{"compound": "Im-3m Nb(111) on Fm-3m Na2S(111)", "method": "r2SCAN+rVV10 with HSE06 band edges", "remark": "this method failed a lab check: a barrier's change between two metals on one substrate", "electron barrier [eV]": 0.261, "hole barrier [eV]": 3.32}
{"compound": "HfB2 on InGaP2(110)", "method": "r2SCAN with HSE06 band edges", "remark": "this method failed a lab check: a barrier's change between two contacts on one III–V crystal; this method failed a lab check: a barrier's change between two nitrides or other such compounds on Si or Ge", "electron barrier [eV]": 0.820, "hole barrier [eV]": 0.913}
{"compound": "Cu (111) [Fm-3m] contact to HgCdTe₂ (112) [P-4m2] [zincblende (110)], coincidence cell 4", "method": "r2SCAN+rVV10 with HSE06 band edges", "remark": "this method failed a lab check: a barrier's change between two metals on one substrate", "electron barrier [eV]": -0.300, "hole barrier [eV]": 0.732}
{"compound": "Mo (100) [Im-3m] contact to BaO (100) [Fm-3m], coincidence cell 2", "method": "r2SCAN+rVV10 with HSE06 band edges", "remark": "this method failed a lab check: a barrier's change between two metals on one substrate", "electron barrier [eV]": 0.175, "hole barrier [eV]": 3.05}
{"compound": "Al (111) [Fm-3m] contact to BiCuS₂ (001) [Pnma], coincidence cell 2", "method": "r2SCAN+rVV10 with HSE06 band edges", "remark": "this method failed a lab check: a barrier's change between two metals on one substrate", "electron barrier [eV]": 0.0416, "hole barrier [eV]": 1.16}
{"compound": "RhTe₂/single-layer antimonene junction", "method": "r2SCAN+rVV10 with HSE06 band edges", "remark": "this method failed a lab check: a barrier's change between two contacts, against spectra", "electron barrier [eV]": 0.897, "hole barrier [eV]": 0.572}
{"compound": "WSi₂ (001) [I4/mmm] contact to GaP (110) [F-43m]", "method": "r2SCAN+rVV10 with HSE06 band edges", "remark": "this method failed a lab check: a barrier's change between two metals on one substrate", "electron barrier [eV]": 1.29, "hole barrier [eV]": 0.926}
{"compound": "amorphous SiO2 on 4H-SiC", "method": "r2SCAN with hybrid band edges", "remark": "a learned potential made the glass; this method failed a lab check: barrier for electrons", "electron barrier [eV]": 3.17, "observed": "the interface of SiO2 with SiC (4H): conduction band offset 2.7 eV (SiO2's edge is the higher)"}
{"compound": "Fm-3m Pt(110) on P21/m Y2S3(10-1)", "method": "r2SCAN+rVV10 with HSE06 band edges", "remark": "this method failed a lab check: a barrier's change between two metals on one substrate", "electron barrier [eV]": 1.34, "hole barrier [eV]": 1.00}
{"compound": "K (110) [Im-3m] contact to TiO₂ (110) [P4₂/mnm]", "method": "r2SCAN+rVV10 with HSE06 band edges", "remark": "this method failed a lab check: a barrier's change between two metals on one substrate", "electron barrier [eV]": 0.412, "hole barrier [eV]": 2.96}
{"compound": "Fm-3m Al(100) on Fm-3m RbI(100)", "method": "r2SCAN+rVV10 with HSE06 band edges", "remark": "this method failed a lab check: a barrier's change between two metals on one substrate", "electron barrier [eV]": 2.37, "hole barrier [eV]": 2.24}
{"compound": "Pr (0001) [P6₃/mmc] contact to Si₂N₂O (010) [Cmc2₁]", "method": "r2SCAN+rVV10 with HSE06 band edges", "remark": "this method failed a lab check: a barrier's change between two metals on one substrate; 4f levels left out", "electron barrier [eV]": 3.00, "hole barrier [eV]": 3.65}